Computed values

Ge1 O8 Si1 Sn2 [Imm2] by SevenNet-0+D3(BJ) (machine-learned potential) -> energy of formation -1.94 eV per atom
Ag2 Au5 [R-3m], -0.75% (0001) biaxial strain by DFT-PBEsol -> density of states within about 0.2 eV of the Fermi level 0.284 states/eV per atom
Nb1 Si2 Ti1 [Cmmm], +1.2% (001) biaxial strain by LAK -> theoretical band gap 0.00 eV
Br2 Cs1 F1 Pb1 [P4/mmm] by DFT-PBE -> volume 36.0 Å³ per atom
Hf2 Sb1 [P4/nmm] by rSCAN -> volume 21.7 Å³ per atom
S [Pm-3m] by DFT-PBEsol (remark: doubtful) -> mean Fermi velocity 15.05 10⁵ m/s
Bi1 I3, atomically thin sheet by PET-OMAD-S (machine-learned potential) (remark: without LO-TO splitting) -> top optical phonon 142 cm⁻¹
LuGe2TaO6 [Fm-3m] by DFT-r2SCAN -> mean electron mass 0.29 electron masses
In1 P1 [P6_3mc], with the lattice vectors of InAs by PBE+D3(BJ) -> bulk modulus 36 GPa [measured: unstrained In1 P1 (F-43m): bulk modulus = 73 GPa]
O4 Ta1 Y1 [Pmn2_1] by PBE0@PBE -> theoretical band gap 6.81 eV [measured: O4 Ta1 Y1 (phase not stated): optical gap = 5.2 eV (luminescence excitation spectrum)]
SnSi5C6 [R3], +0.8% biaxial strain in the (0001) plane by PBE+D3(BJ) -> hole mass (harmonic mean over directions) 0.619 m_e
beta-Pb3P2O8 [R-3m], +2% (11-20) biaxial strain by rev-vdW-DF2 -> energy relative to the unstrained cell 1.872 meV/atom, mean in-plane stress, positive in tension 1.306 GPa
Fe1 O6 Rh1 Sr3 [R-3c] by PBE+U -> energy of formation -2.44 eV per atom
zinc-blende VN by DFT (LDA) (remark: doubtful) -> energy relative to the rocksalt structure 236.9 meV/atom
Pb2 Se6 Ti1 V1 [Pmm2] by DFT (LDA) -> net moment 0.10 μB per atom
Al1 H4 Na1 [P4_2/nmc] by mBJ -> mean electron mass 0.77 electron masses